DFT results

With r2SCAN+rVV10, we obtain for a top Zr atom (originally bonded to 6 O) carrying 3 CF3COO (the surface has 3 H on its O atoms) on uncovered monoclinic ZrO2 (-111) (periodic surface cell, 1.33 nm² in area) (remark: a state may be metastable) a Δz(Zr), outward positive of 0.03 angstrom.